An H atom (neighbours Ga at 1.65 Å (which has 3 O), Zn at 1.75 Å (3 O); nearest O at 2.69 and 2.75 Å; H at 2.27 Å) at an O vacancy holding two H (charge +1; as two H on metals; the missing O was bonded to 2 In, 1 Ga and 1 Zn; nearest metals Ga at 1.7 Å, Zn at 2.0 Å, In at 2.6 Å, In at 2.9 Å and Ga at 3.1 Å) in InGaZnO₄ (amorphous, low density, 5.53 g/cm³) was studied in LAK on r²SCAN geometries (remark: a learned potential made the glass; the structure isn't a minimum in HSE06; this form is never the stable one in HSE06), where its atomic s spin population ρs in the PAW sphere equals 0.010 electrons.